Computed values

* V6Au (R-3, rhombohedral), (10-10)-oriented surface, 6.4 Å film: PET-OMAD-S (machine-learned potential) E_surf 2.29 J m⁻²
* Ca2MgSbBi (Cmc21), (100) surface, 9.4 Å film: N12-SX (remark: doubtful: it includes the strain energy of another functional's geometry) E_surf 0.80 J m⁻²
* Mg3BN3 (P4/mmm), (110) surface, 4.4 Å film: r2SCAN E_surf 0.85 J m⁻²
* Hf6In5Sb (Cmmm), (010) surface, 19.8 Å film: PBEsol E_surf 1.41 J m⁻²
* Zn2TaN3 (Cmc21, orthorhombic), (100)-oriented surface, 4.9 Å film: HISS (remark: doubtful: it includes the strain energy of another functional's geometry) E_surf 1.14 J m⁻²
* Ga3Al2P2Sb3 (Cm, monoclinic), (010)-oriented surface, 4.1 Å film: PBEsol E_surf 0.56 J m⁻²
* Cu2GeSe3 (Cmc21, orthorhombic), (110)-oriented surface, 11.7 Å film: HSE06 E_surf 0.28 J m⁻²
* NbRu5Al4 (P4/mmm, tetragonal), (101)-oriented surface, 8.9 Å film: SevenNet-l3i5 (machine-learned potential) E_surf 2.36 J m⁻²
* Ti2Ir (I4/mmm), (100) surface, 6.1 Å film: PET-OMat-S (machine-learned potential) E_surf 2.45 J m⁻²
* TiCo3 (R-3m, rhombohedral), (0001)-oriented surface, 18.4 Å film: PBEsol E_surf 2.57 J m⁻²
* Mg3AuAg2 (P4/mmm, tetragonal), (101)-oriented surface, 9.3 Å film: EAM (force field) E_surf 0.70 J m⁻²
* Ag8Sn (I4/mmm, tetragonal), (001)-oriented surface, 4.1 Å film: PBEsol E_surf 1.05 J m⁻²
* Au6CuIn2 (P42/mnm, tetragonal), (110)-oriented surface, 12.5 Å film: AM05 (remark: doubtful: it includes the strain energy of another functional's geometry) E_surf 1.21 J m⁻²
* CoPTe (P21/c), (010) surface, 8.7 Å film: PET-OMat-S (machine-learned potential) E_surf 0.83 J m⁻²
* BaScAuSe3 (P21/m, monoclinic), (010)-oriented surface, 10.2 Å film: r2SCAN E_surf 0.48 J m⁻²
* Sc4ZrRh (C2/m, monoclinic), (110)-oriented surface, 9.4 Å film: PBEsol E_surf 1.62 J m⁻²
* Sc3Zr2N4 (R-3m, rhombohedral), (10-11)-oriented surface, 8.3 Å film: HSE06 (remark: doubtful: it includes the strain energy of another functional's geometry) E_surf 2.69 J m⁻²
* PrCu2Ge2 (I4/mmm), (100) surface, 4.1 Å film: PBEsol+U E_surf 1.45 J m⁻²
* L12 Au3Cu, (311)-oriented surface, 3.6 Å film: WC (remark: doubtful: it includes the strain energy of another functional's geometry) E_surf 1.62 J m⁻²
* MoRuGe4 (P21/m, monoclinic), (010)-oriented surface, 7.0 Å film: PET-OMAD-S (machine-learned potential) E_surf 1.57 J m⁻²
* VMoFe2 (P4/mmm), (110) surface, 3.9 Å film: BLYP+SOC (remark: doubtful: it includes the strain energy of another functional's geometry) E_surf 1.89 J m⁻²
* ScTiP (P4/nmm, tetragonal), (100)-oriented surface, 13.0 Å film: HSE06 (remark: doubtful: it includes the strain energy of another functional's geometry) E_surf 1.88 J m⁻²
* LaIrRhAs2 (P4/nmm, tetragonal), (100)-oriented surface, 4.3 Å film: MACE-MPA-0 (machine-learned potential) E_surf 0.84 J m⁻²
* Rh3NiAl6 (P3m1), (11-20) surface, 8.2 Å film: WC (remark: doubtful: it includes the strain energy of another functional's geometry) E_surf 1.84 J m⁻²